Computed values

Mn7CrO8 (space group P42/mmc); r²SCAN+U; calculated density 4.50 g/cm³; formation energy with respect to competing phases 48 meV/atom
RhSF (space group P6₃mc, No. 186); r2SCAN meta-GGA; calculated density 5.31 g/cm³; formation energy with respect to competing phases -61 meV/atom; atomisation energy per atom 4.30 eV atom⁻¹
Cu5Te2F (space group P-1); r²SCAN+rVV10; calculated density 7.13 g/cm³; formation energy with respect to competing phases 98 meV/atom; atomisation energy per atom 3.62 eV atom⁻¹; density of states at the Fermi energy 0.17 per eV per atom
IrCaO₃F (space group Pca2₁, No. 29); r2SCAN meta-GGA; calculated density 6.76 g/cm³; formation energy with respect to competing phases 30 meV/atom; atomisation energy per atom 5.19 eV atom⁻¹
Ca3IrO5 (space group Amm2); r2SCAN meta-GGA; calculated density 5.65 g/cm³; formation energy with respect to competing phases 74 meV/atom; atomisation energy per atom 5.48 eV atom⁻¹; density of states at the Fermi energy 0.14 per eV per atom
BeSi2O5 (space group Ccc2); r²SCAN+rVV10; calculated density 2.65 g/cm³; formation energy with respect to competing phases 35 meV/atom; atomisation energy per atom 6.49 eV atom⁻¹
CoNiCu₄K₂S₅ (space group I4̄m2, No. 119); r2SCAN meta-GGA; calculated density 4.42 g/cm³; formation energy with respect to competing phases 35 meV/atom; atomisation energy per atom 3.80 eV atom⁻¹; density of states at the Fermi energy 0.33 per eV per atom
Tm₂S₃ (space group Pnma, No. 62); r²SCANh; calculated density 7.02 g/cm³; formation energy with respect to competing phases 32 meV/atom; vs observed: density = 6.83 g/cm³ (III, Sb2S3 type, single crystal, directly measured density)
ZrInSbO₆ (space group P2₁/c, No. 14); r²SCAN+rVV10; calculated density 6.44 g/cm³; formation energy with respect to competing phases 38 meV/atom; atomisation energy per atom 5.59 eV atom⁻¹
Cs2FeO4 (space group Pnma); r²SCAN+U; calculated density 4.36 g/cm³; formation energy with respect to competing phases 40 meV/atom
SnGaBi₂Te₆ (space group P3m1, No. 156); r²SCAN+rVV10; calculated density 6.79 g/cm³; formation energy with respect to competing phases 48 meV/atom; atomisation energy per atom 2.91 eV atom⁻¹; density of states at the Fermi energy 0.28 per eV per atom
InPbTeI (space group Pmm2, No. 25); r²SCAN+rVV10; calculated density 6.49 g/cm³; formation energy with respect to competing phases 98 meV/atom; atomisation energy per atom 2.84 eV atom⁻¹; density of states at the Fermi energy 0.02 per eV per atom
Mo5Si2 (space group P42/mmc); r2SCAN meta-GGA; calculated density 8.76 g/cm³; formation energy with respect to competing phases 67 meV/atom; atomisation energy per atom 5.64 eV atom⁻¹; density of states at the Fermi energy 0.51 per eV per atom
Hf₃Si₅ (space group Cmcm, No. 63); r2SCAN meta-GGA; calculated density 8.59 g/cm³; formation energy with respect to competing phases 72 meV/atom; atomisation energy per atom 5.87 eV atom⁻¹; density of states at the Fermi energy 0.21 per eV per atom
NbZrBaSe₅ (space group P1̄, No. 2); r2SCAN meta-GGA; calculated density 5.08 g/cm³; formation energy with respect to competing phases 35 meV/atom; density of states at the Fermi energy 0.11 per eV per atom
AlCo₂Pr₂ (space group Immm, No. 71); r2SCAN meta-GGA; calculated density 6.75 g/cm³; formation energy with respect to competing phases 100 meV/atom; density of states at the Fermi energy 0.57 per eV per atom